We ran PBE on Cu$_{2}$ScAlO$_{4}$ (C2/m, no. 12) (under uniaxial strain of +1% in the [010] direction) and found that its conduction-band effective mass is 0.63 m0.
We ran PBE on Cd2BiTaO6 (R-3) (-3% biaxial strain in the (0001) plane, other dimensions held) and found that its conduction-band effective mass is 0.45 m0.
When a sheet of SnPtS4 (+3% uniaxial strain along a shortest lattice vector, other dimensions held) is calculated with GLLB-SC, the conduction-band effective mass is 0.59 m0.
When Li$_{4}$TeO$_{5}$ (P-1, no. 2) (biaxially strained by -3% in the (010) plane) is calculated with PBEsol, the conduction-band effective mass is 0.68 m0.
We ran PBE on Sr$_{2}$CaWO$_{6}$ (Pmmn, no. 59) and found that its conduction-band effective mass is 1.28 m0.
When GeTi$_{2}$O$_{6}$ (C2, no. 5) is calculated with PBEsol (remark: doubtful), the conduction-band effective mass is 1.85 m0.
When zinc-blende AlP is calculated with r2SCAN, the conduction-band effective mass is 0.32 m0.
When Nb$_{2}$O$_{5}$ (Cmmm, no. 65) (under uniaxial strain of -1% in the [001] direction) is calculated with PBEsol (remark: doubtful), the conduction-band effective mass is 0.38 m0. When Nb2O5 (α) is measured, the electron mass is 4 m_e (oxygen-deficient, n-type, Seebeck effect).
We ran PBEsol on gamma-Si$_{3}$N$_{4}$ (Fd-3m, no. 227) (biaxially strained by +1.2% in the (001) plane) and found that its conduction-band effective mass is 0.38 m0. Experimentally, Si3N4 (amorphous) has an electron mass of 0.5 m_e (film, approximate value).
When an isolated sheet of In$_{2}$ClBr (+2% in-plane biaxial strain) is calculated with PBEsol, the conduction-band effective mass is 0.30 m0.
When HfSnS$_{4}$ (P-3m1, no. 164) is calculated with r²SCAN+rVV10, the conduction-band effective mass is 0.45 m0.
We ran r2SCAN on BePbF4 (Pnma) (at 2 GPa) and found that its conduction-band effective mass is 0.77 m0.
We ran TPSS on SiO$_{2}$ (P6$_{2}$22, no. 180) and found that its conduction-band effective mass is 0.54 m0. Experiment gives SiO2 (amorphous) an electron mass of 0.5 m_e (film, tunnelling effective mass, thermally grown thin oxide, Fowler-Nordheim tunnelling).
We ran PBE+D3(BJ) on GeF2 (Pnma) (+0.75% biaxial strain in the (001) plane) and found that its conduction-band effective mass is 1.04 m0.
We ran PW91 on Li2Si2O5 (Ccc2) and found that its conduction-band effective mass is 0.56 m0.
When Ba$_{3}$ZrSn$_{2}$O$_{9}$ (Pmmm, no. 47) (same cell size and shape as Pb$_{3}$ZrSn$_{2}$O$_{9}$) is calculated with PBEsol, the conduction-band effective mass is 0.27 m0.
We ran LDA on Al$_{6}$Sb$_{5}$As (Pm, no. 6) (under uniaxial strain of +3% in the [100] direction) and found that its conduction-band effective mass is 0.11 m0.
We ran PBEsol on 33R-SiC (R3m, no. 160) (under uniaxial strain of +1.5% in the [11-20] direction) (remark: doubtful: the result may have an error that comes from the set-up or the analysis) and found that its conduction-band effective mass is 0.44 m0. Experimentally, unstrained SiC (α, P63mc) has an electron mass of 0.6 m_e (averaged effective mass).
When zinc-blende ZnS (F-43m) (+2.4% biaxial strain in the (001) plane, other dimensions held) is calculated with PBE, the conduction-band effective mass is 0.16 m0. As measured, unstrained ZnS (cubic, F-43m) has an electron mass of 0.34 m_e.
When Ga$_{4}$ScAlN$_{6}$ (Cm, no. 8) (-3.6% strain along [001], no Poisson relaxation) is calculated with r2SCAN, the conduction-band effective mass is 0.24 m0.
We ran PBEsol on KSnP (P6$_{3}$mc, no. 186) (remark: doubtful) and found that its conduction-band effective mass is 0.31 m0.
When ZrNI (R-3m, no. 166) ((0001) biaxial strain, ε$_{∥}$ = -1.5%, ε$_{⊥}$ = 0) is calculated with r²SCAN+rVV10, the conduction-band effective mass is 0.82 m0.
When Hf$_{3}$SnO$_{8}$ (I-42m, no. 121) is calculated with r²SCAN+SOC, the conduction-band effective mass is 0.70 m0.
When Hf$_{3}$ZrSe$_{8}$ (C2/m, no. 12) (biaxially strained by +1% in the (100) plane) is calculated with PBE+D3(BJ) (remark: doubtful: the gap is so narrow that the bands may be inverted), the conduction-band effective mass is 0.43 m0.